- Hf4Se5Te3 (space group Cm), Cm order with 54% unlike pairs: DFT-r2SCAN DOS within ~0.4 eV of EF 0.130 states/eV per atom